An O dopant on a C site (O_C) in 4H-SiC (4H polytype, hexagonal (h) C site, charge +2, no free-carrier scattering, 1e20 defects/cm³) was studied in HSE06 (partly with r2SCAN force constants) + T-matrix and Boltzmann transport (remark: the same calculation in r2SCAN missed its lab check on dopants that give free carriers; the defect's scattering is probably a little low), where its lattice thermal conductivity at 300 K (perpendicular to c) equals 275 W/(m K) and its lattice thermal conductivity at 300 K (along c) equals 229 W/(m K).